Q: What does PBEsol give for hafnium incorporated on the niobium sublattice (next to 3 C and 3 N) in CN2Nb3 (space group P-6m2) (substituted fraction x = 1/12)?
A: The density of states within about 0.4 eV of the Fermi level is 0.429 states/eV per atom.

Task: estimate the PBE+D3(BJ) result for Hf3ZrTe5Se3 (space group Cm).
Answer: density of states within about 0.4 eV of the Fermi level 0.245 states/eV per atom

Task: estimate the r²SCAN+rVV10 result for AuIn2 intermetallic (space group P4/nmm) (remark: doubtful).
Answer: density of states within about 0.4 eV of the Fermi level 0.353 states/eV per atom

Task: estimate the PBEsol result for a neutral platinum vacancy (site 2 of 2) in Fe12Pt3Pd intermetallic (space group I4/mmm) (32 atoms/cell).
Answer: density of states within about 0.4 eV of the Fermi level 1.186 states/eV per atom, spin polarisation near the Fermi level -41.09 %, net spin moment of the cell 65.64 μB and largest spin moment on one atom 2.675 μB

Q: What does LDA give for SnGeSi (space group P3m1)?
A: The density of states within about 0.4 eV of the Fermi level is 0.081 states/eV per atom.

Task: estimate the PBE result for the neutral oxygen interstitial in rhombohedral bismuth (space group R-3m) (32 atoms/cell).
Answer: density of states within about 0.4 eV of the Fermi level 0.273 states/eV per atom

Q: What does SCAN give for a neutral germanium vacancy in C3GeSi4 (space group P-43m) (32 atoms/cell) (remark: doubtful)?
A: The density of states within about 0.4 eV of the Fermi level is 0.154 states/eV per atom.

Task: estimate the PBEsol result for Na4Li2ZnGa2 intermetallic (space group Cm).
Answer: density of states within about 0.4 eV of the Fermi level 0.398 states/eV per atom

Q: What does PBE give for iodine incorporated on the tellurium sublattice (6-fold site) in a sheet of AlInSTe2 (with 12.5% iodine)?
A: The density of states within about 0.4 eV of the Fermi level is 0.262 states/eV per atom.

Q: What does r2SCAN give for IrPtAg2 intermetallic (space group Pmm2) (remark: doubtful)?
A: The density of states within about 0.4 eV of the Fermi level is 0.669 states/eV per atom.

Q: What does MS2 give for iridium (space group Cmcm)?
A: The density of states within about 0.4 eV of the Fermi level is 1.168 states/eV per atom.

Task: estimate the LDA result for YCuAs2 (yttrium copper arsenide) (space group P4/nmm).
Answer: density of states within about 0.4 eV of the Fermi level 0.257 states/eV per atom